Within r2SCAN+rVV10, C7H15NO5 in P2_1 is found to have an electron effective mass m_e* along the a direction of 1.6 m_e and an electron mass parallel to the b-axis of 5.4 m_e.

Within r²SCAN, Y2PdO4 in Pbca is found to have an electron effective mass m_e* along the a direction of 1.3 m_e and an electron mass parallel to the b-axis of 1.4 m_e.

Within r2SCAN+rVV10, Tl2HfBr4F2 in C2/m is found to have an electron mass parallel to the b-axis of 0.60 m_e, an electron effective mass at 18° from the a axis of 1.9 m_e and an effective electron mass at 18° to the ab-plane normal of 3.1 m_e.

Zr2Pd2GaBi in I-42d was studied in r²SCAN, where its effective mass of electrons in the (001) plane equals 0.53 m_e and its effective mass of electrons along the crystallographic c axis equals 1.1 m_e.

ZnIn3AsTe4 in P1 was studied in r2SCAN+rVV10, where its effective electron mass at 8° to the ab-plane normal equals 0.12 m_e and its effective mass of electrons in the plane perpendicular to that direction equals 0.11 m_e.

Within r2SCAN+rVV10, Ho2Te3 in Fddd is found to have an electron effective mass m_e* along the a direction of 0.31 m_e, an effective mass of electrons along the crystallographic c axis of 0.31 m_e and an electron mass parallel to the b-axis of 0.34 m_e.

NaVO(PO4) in Pnma was studied in r2SCAN+U, where its electron mass parallel to the b-axis equals 1.7 m_e and its electron effective mass m_e* along the a direction equals 1.8 m_e.

RbMg4AsP2 in P4/mmm was studied in r2SCAN+rVV10, where its effective mass of electrons in the (001) plane equals 0.34 m_e and its effective mass of electrons along the crystallographic c axis equals 0.52 m_e.

RbCmS4 in P4/nbm was studied in r2SCAN+rVV10, where its effective mass of electrons in the (001) plane equals 0.52 m_e and its effective mass of electrons along the crystallographic c axis equals 5.4 m_e.

Within r2SCAN+rVV10, ZnN6O14 in Fdd2 is found to have an electron effective mass m_e* along the a direction of 25 m_e.

monoclinic cadmium metasilicate was studied in r²SCAN, where its electron effective mass at 10° from [10−1] equals 0.42 m_e and its effective mass of electrons in the plane perpendicular to that direction equals 0.39 m_e.

cesium tetrachloroferrate(III) in Pnma was studied in r2SCAN+U+rVV10, where its electron mass parallel to the b-axis equals 37 m_e.